r2SCAN run on gallium nitride, substitutional Ba on the Ga site (BaGa), q = -1 finished: distance from Ba to N (the 3 nearest N) = 2.43 Å, stretching force constant between Ba and N (the 3 nearest N) = 7.2 eV/Å², distance from Ba to N (the 4th nearest N) = 2.48 Å, stretching force constant between Ba and N (the 4th nearest N) = 6.1 eV/Å²